DFT results

beta-Si₃N₄ (space group P6₃/m), oxygen–aluminum defect pair (Oᵢ–Al_{Si}), charge 0, spin 1/2, about C1 symmetry, nucleus: Si with 4 N at 1.73 to 1.74 Å, 3.29 Å from the atom with the most spin
functional: PBEsol on HSE06 geometries
remark: the isotropic part lacks core polarization
²⁹Si a_iso: 10.9 MHz
²⁹Si anisotropic hyperfine parameter b (with A∥ = a + 2b): -0.53 MHz

4H-SiC (space group P6₃mc), oxygen–phosphorus defect pair (Oᵢ–P_{Si}), 4H polytype, charge 0, spin 1/2, on the hexagonal site of Si, about Cs symmetry, nucleus: Si with 4 C at 1.84 to 1.88 Å, 2.75 Å from the atom with the most spin
functional: DD-PBE0 on HSE06 geometries
remark: this charge is never the stable one; the isotropic part lacks core polarization
²⁹Si a_iso: -17.8 MHz
²⁹Si anisotropic hyperfine parameter b (with A∥ = a + 2b): -0.59 MHz